Calculated properties

Calculations on InAuS3 (Cc) (-1.5% biaxial strain in the (001) plane) with AM05 yield a theoretical smallest direct gap of 1.424 eV.

With LDA, we obtain for gallium nitride (P63/mmc, No. 194) a theoretical band gap of 1.55 eV. In experiments on GaN (2H, P63mc), the band gap is 3.39 eV (300 K).

Calculations on MgCdSSe (R3m, No. 160) (cell parameters taken from MgPbSSe) with PBE yield a mean distance to the nearest neighbour of 2.724 Å and a mean distance from the Cd site to its 6 nearest neighbours of 2.933 Å.

Calculations on Pb2BiNbO6 (Pmm2, No. 25) with rev-vdW-DF2 (remark: without LO-TO splitting) yield a highest zone-center phonon of 801 cm⁻¹.

With PBE, we obtain for PtPd3Ge4 (Pm) (-1% biaxial strain in the (001) plane) a volume of 16.8 Å³ per atom.

Calculations on Cu2AgIn (F-43m, No. 216) (cell parameters taken from Li2AgIn) with r2SCAN yield a lowest optical phonon at the zone centre (negative if imaginary) of 33.39 cm⁻¹.

With r2SCAN+rVV10, we obtain for PbGe (F-43m, No. 216) a density of states within about 0.2 eV of the Fermi level of 0.139 states/eV per atom.

With PET-OMAD-S (machine-learned potential), we obtain for half-Heusler LiInGe (F-43m, No. 216) a formation energy of -0.26 eV per atom.

Calculations on AgPb3 (I4/mmm) (-1.5% biaxial strain in the (100) plane) with PET-OMat-S (machine-learned potential) yield a volume of 28.3 Å³ per atom.

Calculations on GeTi2SnO6 (Fm-3m, No. 225) with PBEsol yield a density of 5.498 g/cm³, a mean distance to the nearest neighbour of 2.094 Å, a lattice constant a of 7.735 Å and a mean distance from the Ge site to its 12 nearest neighbours of 2.735 Å.

With GFN1-xTB (tight binding), we obtain for alpha-silicon nitride (P31c, No. 159) (uniaxial strain ∥ [11-20]: -0.5%) an energy relative to the unstrained cell of 0.217 meV/atom and a uniaxial stress, positive in tension of -1.188 GPa.

With PBEsol, we obtain for CsCu2Cl3 (Cmcm, No. 63) (+0.8% equibiaxial strain in (001)) a hole mass (harmonic mean over directions) of 3.133 m_e, an energy relative to the unstrained cell of -0.029 meV/atom and a mean in-plane stress, positive in tension of 0.126 GPa.